| formula | system | functional | remark | result |
|---|---|---|---|---|
| otherwise adsorbate-free Si<sub>0.5</sub>Ge<sub>0.5</sub>(001) 2×1 surface, epitaxially strained to Si (−2.0%) | reaction Si2H5* → SiH(SiH3)* + H* (decomposition of an adsorbed fragment; the group's H moves to a surface Si atom that is three or more bonds from its site, and its Si atom bonds to a surface Si atom that is bonded to its site) at the two atoms of one dimer (Si-Si2H5 and Si-H), in-plane supercell area 2.36 nm² | r²SCAN+rVV10 | one random arrangement of the alloy | interatomic distance of the newly created H-Si bond in the reaction product 1.49 Å; d(Si-Si) of the new bond, product 2.37 Å |
| (001)-(2×1) surface of Si, clean away from the reaction site | reaction BH2* → BH* + H* (decomposition of an adsorbed fragment; the group's H moves to a surface Si atom that is three or more bonds from its site, and its B atom bonds to a surface Si atom that is two bonds from its site) at the two atoms of one dimer (Si-BH2 and Si-H), in-plane supercell area 2.36 nm² | r²SCAN+rVV10 | a bare dimer is flat rather than buckled in some state; the surface rearranged as it relaxed | interatomic distance of the newly created H-Si bond in the reaction product 1.49 Å; interatomic distance of the newly created B-Si bond in the reaction product 2.00 Å |
| dehydrated amorphous SiO<sub>2</sub> with 1.4 free OH groups per nm² and strained, exposed Si atoms | reaction SiH3Me → SiCH5* + H* (SiH3Me = methylsilane), in-plane cell area 1.45 nm² | r²SCAN+rVV10 | one patch of a glass that a learned potential made; the slab has a lower form | interatomic distance across the newly formed H–Si bond in the relaxed product 1.46 Å; interatomic distance across the newly formed Si–O bond in the relaxed product 1.65 Å |
| otherwise pristine Si(001)-2×1 surface except for one C atom located just underneath the site | reaction SiH2* → SiH* + H* (decomposition of an adsorbed fragment; the group's H moves to a surface Si atom that is two bonds from its site) bridging the two atoms of one dimer (Si and Si), in-plane supercell area 2.36 nm² | r²SCAN+rVV10 | - | interatomic distance of the newly created H-Si bond in the reaction product 1.50 Å |
| Cl-covered Si(001)-2×1, with one P atom just under the site | reaction GeH4(g) + Cl* → H* + GeH3Cl(g) (exchange with a surface group; the two bonds swap partners) at a surface Si atom, 2.36 nm² cell | r²SCAN+rVV10 | - | interatomic distance of the newly created H-Si bond in the reaction product 1.49 Å |
| amorphous Si<sub>3</sub>N<sub>4</sub> with 4.3×10¹⁴ cm⁻² NH<sub>2</sub> and 4.3×10¹⁴ cm⁻² NH | reaction C6H4N3* + H2 → benzotriazole + H* at a full inhibitor layer of benzotriazole (bound by benzotriazole + NH2* → C6H4N3* + NH3; 3.4 per nm²), in-plane cell area 1.16 nm² | r²SCAN+rVV10 | its edge-sharing tetrahedra may be unusually reactive; one patch of a glass that a learned potential made; the slab has a lower form | interatomic distance across the newly formed H–Si bond in the relaxed product 1.48 Å |